With PET-OMat-S (machine-learned potential), we obtain for Ba4PI5 [C2/m, no. 12] a Hill-averaged shear modulus G_H of 6.84 GPa, a Young's modulus (Voigt–Reuss–Hill average) of 17.12 GPa, a polycrystalline Poisson's ratio ν (Hill average) of 0.252, a polycrystalline longitudinal sound velocity of 2.263 km s⁻¹, an aggregate shear-wave velocity V_S of 1.304 km s⁻¹ and a θ_D from the mean sound velocity of 116.9 K.
With DFT-HSE06, we obtain for MoNi6Zn [P4/mmm, no. 123] a Hill-averaged shear modulus G_H of 104.0 GPa, a Young's modulus (Voigt–Reuss–Hill average) of 268.1 GPa, a C11 of 310.0 GPa, a C12 of 169.9 GPa, a C13 of 162.0 GPa and a C33 of 294.8 GPa.
With DFT-PBEsol, we obtain for Na2LiSbS4 [P-42m] a Hill-averaged shear modulus G_H of 4.15 GPa, a Young's modulus (Voigt–Reuss–Hill average) of 10.70 GPa, a C11 of 20.94 GPa, a C12 of 2.66 GPa and a C13 of 2.24 GPa.
Calculations on BaAl2Se4 [I4/m] with DFT-PBEsol yield a Hill-averaged shear modulus G_H of 9.65 GPa, a Young's modulus (Voigt–Reuss–Hill average) of 25.18 GPa, a C11 of 42.54 GPa, a C12 of 17.04 GPa and a C13 of 2.90 GPa.
With MACE-MPA-0 (machine-learned potential), we obtain for HfVAl2 [P4/mmm, no. 123] a Hill-averaged shear modulus G_H of 63.63 GPa, a Young's modulus (Voigt–Reuss–Hill average) of 164.6 GPa, a C11 of 217.2 GPa, a C12 of 68.57 GPa, a C13 of 111.3 GPa and a C33 of 179.1 GPa.
Calculations on ordered Hg0.25Zn0.75Te0.25Se0.75 [Pm, no. 6] with PET-MAD-S 1.6 (machine-learned potential) yield a Hill-averaged shear modulus G_H of 23.30 GPa, a Young's modulus (Voigt–Reuss–Hill average) of 60.93 GPa, a polycrystalline Poisson's ratio ν (Hill average) of 0.307, a polycrystalline longitudinal sound velocity of 3.692 km s⁻¹, an aggregate shear-wave velocity V_S of 1.947 km s⁻¹ and a θ_D from the mean sound velocity of 219.6 K.
With MACE-MPA-0+D3(BJ) (machine-learned potential), we obtain for SrIn2SnO6 [R-3] a Hill-averaged shear modulus G_H of 45.76 GPa, a Young's modulus (Voigt–Reuss–Hill average) of 117.5 GPa, a C11 of 212.1 GPa, a C12 of 84.43 GPa, a C13 of 39.18 GPa and a C33 of 117.1 GPa.
With DFT-PBEsol, we obtain for MgSnSeO6 [P312] a Hill-averaged shear modulus G_H of 59.65 GPa, a Young's modulus (Voigt–Reuss–Hill average) of 154.0 GPa, a C11 of 281.4 GPa, a C12 of 130.3 GPa and a C13 of 51.75 GPa.